Simulation summary

With AM05, we obtain for Zr6WPd (I4/mmm) (remark: doubtful: it includes the strain energy of another functional's geometry) a formation energy of -0.1 eV/atom.
With r²SCAN, we obtain for ordered CaAl1.5Ga2.5 (Amm2) a formation energy of -0.3 eV/atom.
Calculations on Ca2RuPdZn (Imm2) with PET-OMat-S (machine-learned potential) yield a formation energy of -0.3 eV/atom.
With GGA-PBEsol, we obtain for IrGe4 (P3_121) a formation energy of -0.2 eV/atom.
With LDA, we obtain for CsLiZnTe2 (I-4m2) a formation energy of -0.9 eV/atom.
With r²SCAN, we obtain for LuYTl6 (P4/mmm) a formation energy of -0.2 eV/atom.
With HSE, we obtain for AlSiSb (P-3m1) (remark: doubtful: it includes the strain energy of another functional's geometry) a formation energy of 0.0 eV/atom.
In experiments on Co2Si (Pnma), the formation enthalpy is -27.6 kcal/mol, or -0.399 eV/atom (298 K, listed as formation energy). With r²SCAN, we obtain for Co2Si (dicobalt silicide) (P6_3/mmc) a formation energy of -0.2 eV/atom.
Calculations on Lu2In2SeS5 (Cm) with optPBE-vdW (remark: doubtful: it includes the strain energy of another functional's geometry) yield a formation energy of -1.4 eV/atom.
With HSE, we obtain for Ca5N2SeS (Cm) a formation energy of -1.4 eV/atom.
Calculations on SnMgS2 (I-42d) with SCAN (remark: doubtful: it includes the strain energy of another functional's geometry) yield a formation energy of -0.9 eV/atom.
Calculations on FeMnCo2Pd8 (P-31m) with MACE-MPA-0 (machine-learned potential) yield a formation energy of 0.0 eV/atom.